At the mBEEF level, the Cu-Pd-Sn compound Cu2PdSn (space group P4/mmm, tetragonal) (remark: doubtful: it includes the strain energy of another functional's geometry) shows a ΔE_mix vs. Pm-3m Pd3Sn and Pm-3m Cu3Sn of -43.04 meV atom⁻¹.